Simulation summary

Q: What does r2SCAN+rVV10 give for a vdW heterojunction of 1L PtSe$_2$ on 1L SnS$_2$ with antiparallel AbC-AcB stacking order (sites lettered from the bottom, anions in capitals, strained to a common lattice) (remark: not checked against measurements)?
A: The interlayer separation measured between the facing planes of atoms is 3.074 Å, the potential step (top vacuum minus bottom vacuum) is 41.3 mV, the interlayer C-mode frequency (rigid-layer approximation) is 17.0 cm-1, the wavenumber of the rigid-layer breathing mode is 28.8 cm-1 and the areal density of electrons transferred from the bottom to the top layer is -2.16 ×10¹² cm⁻².

Q: What does DFT-LDA give for La-doped tetragonal (P42/nmc) HfO$_2$ with La on 12.5% of cation sites and compensating vacancies on 3.12% of O sites (clamped to the polar phase's (111) plane at 0% biaxial strain, in its own lowest orientation, one quasi-random Hf28La4O62 cell) (remark: the same calculation in r2SCAN+rVV10 missed its lab check; the tetragonal cell is distorted, and is tetragonal only on average; nearer to cubic than to tetragonal)?
A: The average clamped static dielectric constant is 32.3, the out-of-plane static permittivity at fixed strain, fourfold axis about 55° from the film normal is 27.7, the lowest principal static dielectric constant at constant strain is 26.8, the intermediate principal clamped static permittivity ε^S is 27.7 and the maximum principal value of the clamped static dielectric tensor (constant strain) is 42.6.

Q: What does r2SCAN-D4/SMD//B3LYP-D4 with no outer waters give for the conversion of [TaO(OH)$_3$(H$_2$O)$_2$] to [Ta(C$_2$H$_3$O$_2$)(OH)$_4$(H$_2$O)] in water with uptake of C$_2$H$_4$O$_2$ and release of H$_2$O (ligand, in any protonation state: acetate) (remark: not checked against measurements, and ωB97M-V/SMD's mean absolute error on binding constants is 8.1 log units)?
A: The log10 equilibrium constant (25 °C) is 5.4.

Task: estimate the B2GP-PLYP-D3(BJ)//ωB97X-D3(BJ) result for gaseous GaH2(NiPr2) (name: (diisopropylamido)dihydridogallium) (remark: not checked against measurements).
Answer: ionization energy (adiabatic) 7.43 eV

Task: estimate the ωB97M-V/C-PCM//B3LYP-D4 result for the cleavage of the Si–H bond in the SiH(SiH$_3$)$_2$–H cluster model of silicon by F⁻ in aqueous solution (2 further explicit waters, etchant at 1 mol/L, associative path) (remark: this method missed its lab check).
Answer: Gibbs free energy of activation ΔG‡ at 25 °C for the greatest climb from the reactants or any previously reached minimum 115.3 kJ/mol and log10 of the reaction rate per bond in 1/s from the Eyring equation at 25 °C with 1 M etchant -7.4

Q: What does r2SCAN-D4//ωB97X-D3(BJ) give for the reactant complex of the gas-phase abstraction Rh(cod)Cp + OH → Rh(cyclo[CH2CH2CHCHCH2CHCHCH])Cp + H2O (doublet; cod: 1,5-cyclooctadiene) (remark: not checked against measurements)?
A: The 298 K enthalpy referenced to the isolated reactants is -80.1 kJ/mol.

Q: What does CCSD(T)//PBE0-D3(BJ) give for the gas-phase reaction Zr(MeCp)2Me(OMe) + H2O → Zr(MeCp)Me(OH)(OMe) + MeCpH (remark: not checked against measurements)?
A: The enthalpy change of the reaction at 298 K is 31.8 kJ/mol.

Q: What does optB88-vdW//r2SCAN+rVV10 give for the reaction RuCp2 → Ru(C5H5)* + C5H5* (RuCp2 = bis(cyclopentadienyl)ruthenium) on wurtzite-type CoO(0001) surface with a bridging OH coverage of 5.7 nm⁻² (model of the native oxide of Co) (1.40 nm² cell) (remark: r2SCAN+rVV10 missed its lab check on barriers; a lower path may exist; the saddle covers only part of the step; this method nearly closes the oxide's gap)?
A: The energy barrier with respect to the adsorbed state is 2.10 eV and the saddle-point energy relative to the isolated reactants is 1.33 eV.

Task: estimate the transition-state theory on HSE06-D3(BJ)//r2SCAN+rVV10 result for the reaction O-H* + Mo(NMe2)4 → O-Mo(NMe2)3* + HNMe2 (with further changes of bonds; Mo(NMe2)4 = tetrakis(dimethylamido)molybdenum) on OH-terminated amorphous Ta$_2$O$_5$ (4.7 OH nm⁻²) (1.27 nm² cell, gas at 10 Pa) (remark: not checked against measurements; its electronic state is in doubt; one patch of a glass that a learned potential made; other bonds change too; the path was followed in a higher electronic state; the slab has a lower form; with estimated vibrations).
Answer: −k$_B$ d ln k$_{des}$/d(1/T) of the gaseous product at 250 °C 0.56 eV and 250 °C desorption rate constant of the gaseous product, as log10(k/s⁻¹) 8.5

Q: What does rev-vdW-DF2//r2SCAN+rVV10 give for GeH$_4$ on clean Si(100)-p(2×2) with buckled dimers (coverage 0.85 per nm², intact) (remark: the same calculation in r2SCAN+rVV10 missed its lab check; at best metastable, as a reacted form is lower in r2SCAN+rVV10)?
A: The adsorbate binding energy E$_b$ (more negative = stronger binding) is -0.43 eV.

Q: What does PBE0-D3(BJ) give for the gas-phase reaction SiH2I2 + HF → SiH2FI + HI (remark: not checked against measurements; the barrier from the reactants' complex may be much higher)?
A: The one-step activation enthalpy at 298 K relative to the separated reactants is 96.0 kJ/mol and the activation entropy ΔS‡ at 298 K and 1 bar, elementary step, referenced to the isolated reactants is -133 J/(mol K).

Q: What does rev-vdW-DF2 give for *CH$_2$CHCHC → *CHCHCHC + *H over Ni(111) (remark: not checked against measurements)?
A: The reaction energy with each species adsorbed separately is 0.00 eV.